Computed values

| compound | case | theory | remark | result |
|---|---|---|---|---|
| am-HfO2 with 6.7 F per nm² of surface | etch step *HfF5 + HF(g) → *HfF5-F + H (on 1 O) (HF splitting its H-F bond), at a site where one Hf atom starts bonded to F at 1.89, F at 2.06, F at 2.09, F at 2.15, F at 2.16, O at 1.96 Å, 1.19 nm² cell | ωB97M-V//r²SCAN+rVV10 | not checked against measurements; an adsorbed atom ends beneath the surface; one patch of a glass that a learned potential made; one site of one small amorphous model; the surface is metastable, as it has a lower form | energy of the lowest-lying product found for the same dissociation relative to the separated reactants (connectivity may differ from that written) -0.88 eV |
| fluorinated bixbyite Y2O3(111), with 9.3 F per nm² | etch step *YF3 + HF(g) → *YF3-F + H (on 1 O), where F is shared with Y (HF splitting its H-F bond), lateral cell size: 1.94 nm² | RPBE//r²SCAN+rVV10 | not checked against measurements; an adsorbed atom ends beneath the surface; the surface has many forms, and lower ones may exist | energy change for the same dissociation from isolated reactants to the lowest-energy product found, in any bonding arrangement -0.17 eV |
| Si0.5Ge0.5(100) p(2×2), clean, with buckled (asymmetric) dimers | etch step CCl4(g) → CCl2 (near the surface, with no covalent bond to it) + Cl (on 1 Ge) + Cl (on 1 Si) (CCl4 breaking its C-Cl bond), lateral cell size: 1.22 nm² | rev-vdW-DF2//r²SCAN+rVV10 | not checked against measurements; one random arrangement of the alloy | energy change for the same dissociation from isolated reactants to the lowest-energy product found, in any bonding arrangement -3.26 eV |